crystal  space group  method  result
CaSn3(P2O7)2  P21/c  r2SCAN  Sn 5s orbital occupancy per atom 1.6; mean energy of the filled tin 5s states measured from the valence band edge -4.32 eV; Sn 5p orbital occupancy per atom 1.1; mean energy of the filled tin 5p states measured from the valence band edge -4.39 eV; P 3p orbital occupancy per atom 1.1; mean energy of the filled phosphorus 3p states measured from the valence band edge -6.59 eV
Pt₂InSe₃  #164  r2SCAN  Pt 5d orbital occupancy per atom 8.7; band center ε_5d − EF of occupied Pt states -4.21 eV; In 5s orbital occupancy per atom 1.6; band center ε_5s − EF of occupied In states -4.90 eV; In 5p orbital occupancy per atom 1.4; Se 4p orbital occupancy per atom 4.3
Rb₃Tl₃GeI₈  #166  r2SCAN+rVV10  Rb 4p orbital occupancy per atom 6.0; mean energy of the filled rubidium 4p states measured from the valence band edge -10.01 eV; Tl 6s orbital occupancy per atom 2.0; mean energy of the filled thallium 6s states measured from the valence band edge -3.73 eV; Tl 6p orbital occupancy per atom 0.9; Ge 4s orbital occupancy per atom 2.0
TaMnSi  Amm2  r2SCAN  Ta 5d orbital occupancy per atom 4.2; band center ε_5d − EF of occupied Ta states -2.70 eV; Mn 3d orbital occupancy per atom 5.8; band center ε_3d − EF of occupied Mn states -2.30 eV; Si 3p orbital occupancy per atom 3.1; band center ε_3p − EF of occupied Si states -3.98 eV
LiTlPu₂Te₄  #8  r2SCAN+rVV10  Te 5s orbital occupancy per atom 1.6; mean energy of the filled tellurium 5s states measured from the valence band edge -10.32 eV; Te 5p orbital occupancy per atom 4.5; mean energy of the filled tellurium 5p states measured from the valence band edge -1.87 eV
Y₆RhTe₂  #62  r2SCAN+rVV10  Y 4d orbital occupancy per atom 2.1; band center ε_4d − EF of occupied Y states -1.69 eV; Rh 4d orbital occupancy per atom 8.4; band center ε_4d − EF of occupied Rh states -2.53 eV; Te 5s orbital occupancy per atom 1.6; band center ε_5s − EF of occupied Te states -12.41 eV
NaBaUO4  I4mm  r2SCAN+U  Ba 5p orbital occupancy per atom 5.9; mean energy of the filled barium 5p states measured from the valence band edge -12.13 eV; U 6d orbital occupancy per atom 1.7; mean energy of the filled uranium 6d states measured from the valence band edge -4.05 eV; U 5f orbital occupancy per atom 2.6; mean energy of the filled uranium 5f states measured from the valence band edge -1.63 eV
(NH4)2SnCl6  Fm-3m  r2SCAN+rVV10  Sn 5p orbital occupancy per atom 1.1; mean energy of the filled tin 5p states measured from the valence band edge -3.07 eV; Cl 3p orbital occupancy per atom 5.5; mean energy of the filled chlorine 3p states measured from the valence band edge -1.25 eV